Simulation summary

## Cu<sub>4</sub>TaO<sub>4</sub> in P2/c, No. 13
r2SCAN results
V/N: 12.8 Å³ per atom

## NiFe<sub>2</sub>Cl<sub>6</sub> in P-3m1, No. 164
r²SCAN+U+rVV10 results
V/N: 21.0 Å³ per atom

## Sb2SiSe5 in P-1
HSE06+D3 results
V/N: 27.6 Å³ per atom

## YScZrO<sub>5</sub> in P-1, No. 2
r2SCAN results
V/N: 12.8 Å³ per atom

## Mg<sub>3</sub>Sb<sub>2</sub>As<sub>4</sub> in R-3m, No. 166
r²SCAN+rVV10 results
V/N: 25.2 Å³ per atom

## LaCoSi in P4/nmm, No. 129
r2SCAN results
V/N: 20.2 Å³ per atom

## Sc2MgGeP4 in Pm
r²SCAN+rVV10 results
V/N: 20.0 Å³ per atom

## ScWP<sub>2</sub> in P6<sub>3</sub>/mmc, No. 194
r²SCAN+rVV10 results
V/N: 16.3 Å³ per atom

## Sr3GaO2 in Cmcm
r2SCAN results
V/N: 21.1 Å³ per atom

## Tl<sub>2</sub>MoSe<sub>4</sub> in C2, No. 5
r2SCAN results
V/N: 27.3 Å³ per atom

## Sr<sub>3</sub>La<sub>2</sub>Sb<sub>4</sub> in R3, No. 146
r2SCAN results
V/N: 35.7 Å³ per atom

## MnGeSi<sub>2</sub>N<sub>5</sub> in P2<sub>1</sub>/m, No. 11
r²SCAN+rVV10 results
V/N: 11.1 Å³ per atom

## In<sub>2</sub>SnO<sub>5</sub> in P-1, No. 2
r²SCAN+rVV10 results
V/N: 12.3 Å³ per atom

## VMoN2 in P63/mmc, no spin
r2SCAN results
V/N: 9.2 Å³ per atom

## Tc5Au9Tl26 in P21/m, no spin
r2SCAN results
V/N: 25.9 Å³ per atom

## ScZr<sub>2</sub>NbFe<sub>8</sub> in P3m1, No. 156
r²SCAN+rVV10 results
V/N: 14.4 Å³ per atom